First-principles data

Formula  Symmetry  System  Functional  Remark  Result
cubic perovskite strontium ferrate(IV)  -  substitutional Ir on the Sr site (Ir(Sr)), 1 in every 8 substituted  HSE06 hybrid DFT  doubtful  cell spin magnetic moment 33 μB; maximum atom-resolved spin moment 4.044 μB
A-type yttrium(III) oxide  P-3m1  substitutional Ta on the Y site (Ta(Y)), 1 in every 18 substituted  r²SCAN+rVV10  -  cell spin magnetic moment 2 μB; maximum atom-resolved spin moment 0.747 μB
GaAl3PAs3  P3m1  neutral As vacancy (next to 3 Al and 1 Ga), 32-atom cell  TASK  doubtful  cell spin magnetic moment 1.007 μB
BaTiV2O8  P-3m1  Br substituting for O (1-fold site), 1 in 24  r²SCAN+D3(BJ)-ATM  -  cell spin magnetic moment 1 μB
Cu2 H2 Na1 O10 Se2  C2/m  neutral H vacancy defect (v(H)), calculated in a cell of 34 atoms  mBJ  -  cell spin magnetic moment 3 μB; maximum atom-resolved spin moment 0.873 μB
2H-indium(III) arsenide  -  substitutional Cr on the In site (Cr(In)), 1 in every 18 substituted  GGA-PBEsol  doubtful: the moment doesn't fit the electron count, so bands are partly filled on this k-mesh  cell spin magnetic moment 2.75 μB; maximum atom-resolved spin moment 2.725 μB
gamma-Ba4Ta2O9  P63/m  substitutional Pb on the Ta site (Pb(Ta)), 1 in every 4 substituted  BEEF-vdW  -  cell spin magnetic moment 1 μB; maximum atom-resolved spin moment 0.133 μB
Cd5 S4 Se3 Zn2  R3m  neutral Cd vacancy defect (v(Cd)) (site 5 of 5), calculated in a cell of 42 atoms  optB88-vdW  doubtful  cell spin magnetic moment 0.015 μB